Simulation summary

monoclinic VHf2S2Se4 in Cm, monoclinic by HSE06+D3(BJ) => largest local magnetic moment (spin contribution) 1.715 μB
rhombohedral Ta5Hf2C7 in R-3m, rhombohedral by DFT-HSE06 => E_f -0.86 eV/atom
Y3GeC in Cmcm, (100) surface, 7.4 Å film by DFT (LDA) => calculated band gap 0.00 eV
orthorhombic Al2ZnNiIr2Zr3 in Amm2, orthorhombic, (010) face, thickness t = 12.2 Å by DFT-HSE06 => density of states within about 0.2 eV of the Fermi energy 0.525 states/eV per atom
rhombohedral InAu4P10 in R3m, rhombohedral, neutral P vacancy defect (site 3 of 4), vs. pure elements, 30 atoms/cell by PET-OMat-S (machine-learned potential) => formation energy 1.23 eV
WPd12 in Im-3, (001) surface, 7.3 Å film by PET-MAD-S 1.6 (machine-learned potential) => surface energy γ 1.93 J/m²
Rb11SrK4Zn8Ge8 in Cm by HSE12s => largest local magnetic moment (spin contribution) 0.025 μB
tetragonal AgCa2 in I4/mmm, tetragonal, (100) face, thickness t = 9.2 Å by DFT-HSE06 (remark: doubtful: it includes the strain energy of another functional's geometry) => surface energy γ 0.67 J/m²
IrCo4Pt in P-3m1, (10-10) surface, 6.8 Å film by DFT-PBEsol => calculated band gap 0.00 eV
monoclinic Sn4Au2PdCo in C2/m, monoclinic, (010) face, thickness t = 10.3 Å by DFT-PBEsol => work function 4.58 eV
monoclinic Sn2Ag3Au7 in P2/m, monoclinic, Bi atom occupying a Sn lattice site, 1 out of 4 by DFT-PBEsol => energy of substitution 0.47 eV
monoclinic GaIn5N6 in P2, monoclinic by DFT-PBEsol (remark: doubtful: it relaxed to a cell whose proportions differ from the given one's by over 8%) => calculated ε(lowest unoccupied) − ε(highest occupied) 0.000 eV